Computed values

beta-Si3N4 [P63/m], C on Si's site next to P on Si's site, charge -3, C1 symmetry, local vibrational mode: the 5th highest of 5 found about its light atoms, in a phonon gap by r²SCAN (remark: its lab check passed, but had no case like this; the defect has a further local mode, which wasn't calculated; further local modes may be missing; may lie within the host's longitudinal optical band) -> harmonic isotopic shift Δν relative to ¹²C on ¹³C labeling of the defect's C atom -3.9 1/cm
gas-phase dissociation (CF3)2CHOH⁺ → CF3CHCF3⁺ (rearranged) + OH, parent molecule: hexafluoroisopropanol by ωB97M-V//ωB97X-D3(BJ) (remark: not checked against measurements) -> dissociation energy at 0 K 2.01 eV
additional Cl atom in a-Ta2N, in one cell, at the highest saddle of the easiest endless path, with nearby atoms Ta 2.33, Ta 2.45, Ta 2.54, N 2.55, N 2.59, Ta 2.77, Ta 2.79 Å away, without zero-point energy by PBEsol on rescaled r2SCAN geometries (remark: not checked against measurements; a saddle's energy may be too low, if the glass itself settled; an unconverged hop may be higher; for H in metallic glasses such barriers are mostly above the measured ones; a learned potential made the glass) -> permeation activation energy (per atom, referenced to gas-phase Cl2) 2.00 eV
Ge(001)-2×1 surface without adsorbates, band of the Ge-H stretch of GeH bonded to three Ge (one mode per cell) at the reacting site after the step Si2H6(g) → Si2H5* + H* (at neighbouring atoms of two dimers in one row (bare Ge and bare Ge)), 2.6 nm² cell by PBEsol (remark: not checked against measurements; the product may have lower forms) -> out-of-plane IR intensity per cell 18 km/mol
h-BN-like AlN with 16.7% La substitution on the cation sublattice, layers constrained to be planar, clamped to the wurtzite phase's (0001) plane at 0% biaxial strain, one quasi-random Al40La8N48 cell by r2SCAN+rVV10 (remark: not checked against measurements) -> relative energy with respect to the wurtzite film 436.1 meV per formula unit
a-InGaZnO4 (cooling rate 3 K/ps), Zn atom (bonded to 4 O; 3.18 Å from the defect) at an O vacancy (charge +2; the missing O was bonded to 2 In and 1 Ga; nearest metals In at 2.5 Å, In at 2.6 Å, Ga at 2.6 Å, Ga at 3.2 Å and Zn at 3.2 Å) by r²SCAN (remark: such values missed their lab check; a learned potential made the glass) -> QCC C_Q for Zn-67 -19.0 MHz, asymmetry parameter η of the electric field gradient tensor 0.63
rutile TiO2 [P42/mnm], interstitial Cu by DD-RSH-CAM (remark: a lower state may be missing; this method missed its lab check on levels) -> no-phonon line energy for electron trapping by the defect in charge state +3 3.10 eV, lattice reorganization energy λ (e⁻ capture, initial q = +3) 1.20 eV, average vibrational quantum for electron capture by a centre of charge +3 76 meV, lower bound on the electron–phonon coupling strength (Huang–Rhys S) for electron capture at defect charge +3 15.7, classical electron capture barrier for charge state +3 0.76 eV, emission peak energy for radiative electron capture in charge state +3 1.90 eV
SiO2/Si(001) interface, Si dangling bond (backed by three Si, a model of the Pb1 centre) near the interface, 0.6 Å into the Si from interface 2, total charge 0, reaction: Si-H + NH3 → Si-NH2 + H2 by HISS (remark: one path at one site in one model; an end point may not be fully relaxed; the path dips below its start; not checked against measurements) -> EIS − [E(neutral passivated site) + E(NH3, gas)] 1.11 eV
yttrium-doped wurtzite AlN (33.3% of cation sites), (0001) film at +3% biaxial strain, one quasi-random Al32Y16N48 cell by HSE06 on r2SCAN+rVV10 geometries (remark: this method missed its lab check) -> computed Eg (counting any defect levels) 3.67 eV
bare W(110) surface versus an amorphous Si3N4 surface with 4.3 NH2 per nm² and 4.3 NH per nm², initial uptake of (cyclopentadienyl)trimethoxohafnium after the inhibitor acetic acid (100 Pa; a full layer wherever it stays), precursor at 10 Pa by transition-state theory on r2SCAN+rVV10 (no better than guessing on published processes) (remark: this method missed its lab check on sticking probabilities; first steps on ideal surfaces, not a film's selectivity; one patch of a glass that a learned potential made; the slab has a lower form; this approach missed its lab check on selectivity; uptake on Si3N4 may be too low; uptake on W(110) is rough) -> log10 uptake rate on W(110) minus log10 uptake rate on Si3N4 at 150 °C -18.6, log10 uptake rate on W(110) minus log10 uptake rate on Si3N4 at 250 °C -15.1, log10 uptake rate on W(110) minus log10 uptake rate on Si3N4 at 350 °C -12.7
COH(ads) → CO(ads) + H(ads) on Al-terminated Al3Ta(110) by rev-vdW-DF2 -> O–H distance in the transition state, breaking bond 1.33 Å, magnitude of the imaginary vibrational wavenumber at the saddle point, slab kept rigid 1351 1/cm, Bader charge on the adsorbate in the transition state (net) -1.49 e, ZPE correction to Ea,fwd -0.16 eV
a-InGaZnO (In:Ga:Zn = 3:2:1), Ga atom (bonded to 4 O; 3.35 Å from the defect) at an O vacancy (charge +2; the missing O was bonded to 2 In and 1 Ga; nearest metals In at 2.0 Å, In at 2.4 Å, Ga at 2.6 Å, Ga at 3.0 Å and Ga at 3.4 Å) by LAK on r2SCAN geometries (remark: such values missed their lab check; a learned potential made the glass) -> ⁷¹Ga quadrupolar coupling constant C_Q -11.5 MHz